We ran r2SCAN+rVV10 on C12H30I4N2 (space group C2/m) and found that its minimum carbon–hydrogen bond distance d_min is 1.09 Å, its minimum carbon–nitrogen bond distance d_min is 1.49 Å, its distance between nearest iodine atoms is 2.84 Å and its minimum hydrogen–iodine bond distance d_min is 2.98 Å.
We ran r2SCAN+rVV10 on GaHf2Te4 (space group C2/m) and found that its minimum hafnium–tellurium bond distance d_min is 2.87 Å and its minimum gallium–tellurium bond distance d_min is 3.14 Å.
When Mn3Fe(PO4)4 (space group Pm) is calculated with r2SCAN+U, the minimum phosphorus–oxygen bond distance d_min is 1.51 Å, the minimum manganese–oxygen bond distance d_min is 1.85 Å and the minimum iron–oxygen bond distance d_min is 1.92 Å.
We ran DFT (r2SCAN) on H2KPS2 (space group C2/c) and found that its minimum phosphorus–hydrogen bond distance d_min is 1.41 Å, its minimum phosphorus–sulfur bond distance d_min is 2.00 Å and its minimum potassium–sulfur bond distance d_min is 3.22 Å.
We ran r2SCAN+rVV10 on mascagnite (H8N2O4S) and found that its minimum nitrogen–hydrogen bond distance d_min is 1.02 Å and its minimum sulfur–oxygen bond distance d_min is 1.48 Å.
We ran DFT (r2SCAN) on Cr5V4W (space group P4/mmm) and found that its minimum vanadium–chromium bond distance d_min is 2.54 Å and its minimum tungsten–chromium bond distance d_min is 2.59 Å.
We ran r2SCAN+U on Cs2Cu3F12Ir (space group R-3m) and found that its minimum copper–fluorine bond distance d_min is 1.90 Å, its minimum iridium–fluorine bond distance d_min is 1.95 Å and its minimum cesium–fluorine bond distance d_min is 3.10 Å.
When Al8CaFe4 (space group I4/mmm) is calculated with DFT (r2SCAN), the distance between nearest iron atoms is 2.52 Å, the minimum iron–aluminum bond distance d_min is 2.53 Å and the minimum calcium–aluminum bond distance d_min is 2.96 Å.
We ran r2SCAN+U on CuO3Ru (space group Im-3) and found that its minimum copper–oxygen bond distance d_min is 1.92 Å and its minimum ruthenium–oxygen bond distance d_min is 1.97 Å.
We ran r2SCAN+rVV10 on AgCl6Cs2Sn (space group I4/mmm) and found that its minimum tin–chlorine bond distance d_min is 2.61 Å, its minimum silver–chlorine bond distance d_min is 2.63 Å and its minimum cesium–chlorine bond distance d_min is 3.71 Å.
When CaGd4ON4 (space group I4/m) is calculated with DFT (r2SCAN), the minimum gadolinium–nitrogen bond distance d_min is 2.43 Å and the minimum calcium–oxygen bond distance d_min is 2.47 Å.
When YZn4Zr (space group F-43m) is calculated with DFT (r2SCAN), the distance between nearest zinc atoms is 2.64 Å, the minimum yttrium–zinc bond distance d_min is 3.12 Å and the minimum zirconium–zinc bond distance d_min is 3.12 Å.
We ran DFT (r2SCAN) on CuMgPtZr (space group F-43m) and found that its minimum magnesium–copper bond distance d_min is 2.79 Å, its minimum magnesium–platinum bond distance d_min is 2.79 Å and its minimum zirconium–platinum bond distance d_min is 2.79 Å.
We ran r2SCAN+rVV10 on H6SSi2 (space group Pbcn) and found that its minimum silicon–hydrogen bond distance d_min is 1.48 Å and its minimum silicon–sulfur bond distance d_min is 2.15 Å.
When CEr2F2 (space group P-3m1) is calculated with DFT (r2SCAN), the minimum erbium–fluorine bond distance d_min is 2.35 Å and the minimum erbium–carbon bond distance d_min is 2.47 Å.
When Ag2Bi3NaSe6 (space group C2/m) is calculated with r2SCAN+rVV10, the minimum silver–selenium bond distance d_min is 2.85 Å, the minimum bismuth–selenium bond distance d_min is 2.90 Å and the minimum sodium–selenium bond distance d_min is 2.93 Å.
We ran DFT (r2SCAN) on Cs3CuHg2F9 (space group C2/m) and found that its minimum copper–fluorine bond distance d_min is 1.90 Å, its minimum mercury–fluorine bond distance d_min is 2.27 Å and its minimum cesium–fluorine bond distance d_min is 3.11 Å.
We ran r2SCAN+rVV10 on Li2AgI3 (space group Cc) and found that its minimum lithium–iodine bond distance d_min is 2.74 Å and its minimum silver–iodine bond distance d_min is 2.83 Å.
We ran DFT (r2SCAN) on GaRu2Sc4Sn (space group R-3m) and found that its minimum scandium–gallium bond distance d_min is 2.79 Å, its minimum scandium–ruthenium bond distance d_min is 2.80 Å and its minimum scandium–tin bond distance d_min is 2.90 Å.
We ran DFT (r2SCAN) on Fe2In3La3 (space group C2/m) and found that its distance between nearest iron atoms is 2.59 Å, its minimum lanthanum–iron bond distance d_min is 2.66 Å, its minimum iron–indium bond distance d_min is 2.67 Å and its minimum lanthanum–indium bond distance d_min is 3.29 Å.
When YNi7O12 (space group Im-3) is calculated with r2SCAN+U, the minimum nickel–oxygen bond distance d_min is 1.87 Å and the minimum yttrium–oxygen bond distance d_min is 2.54 Å.
We ran DFT (r2SCAN) on Ba2GePt2 (space group C2/c) and found that its minimum platinum–germanium bond distance d_min is 2.61 Å and its minimum barium–platinum bond distance d_min is 3.20 Å.
When BaRh (space group Cmcm) is calculated with DFT (r2SCAN), the distance between nearest rhodium atoms is 2.44 Å and the minimum barium–rhodium bond distance d_min is 3.11 Å.
When Mn2O3(OH) (space group Pmc21) is calculated with r2SCAN+U, the minimum oxygen–hydrogen bond distance d_min is 0.99 Å and the minimum manganese–oxygen bond distance d_min is 1.86 Å.